DFT results

| crystal | space group | system | method | reflectance R at λ = 589 nm [%] | RI at 589 nm | optical extinction coefficient at a wavelength of 589 nm | RI at 193 nm | optical extinction coefficient at a wavelength of 193 nm |
|---|---|---|---|---|---|---|---|---|
| B11 TiAu | P4/nmm | +3% biaxial strain in the (110) plane | r2SCAN meta-GGA | 58.17 | 3.113 | 3.585 | 1.529 | 2.295 |
| monoclinic Cu₂Bi₂O₇ | C2/m | - | DFT (PBEsol) | 36.85 | 2.446 | 1.903 | 1.794 | 0.941 |
| monoclinic HgSnSe | P2₁/m | on the lattice of HgGeSe | r2SCAN meta-GGA | 55.60 | 4.000 | 3.323 | 0.853 | 1.625 |
| CuZn5 | Cmmm | - | r2SCAN meta-GGA | 82.72 | 1.569 | 5.451 | 0.474 | 1.946 |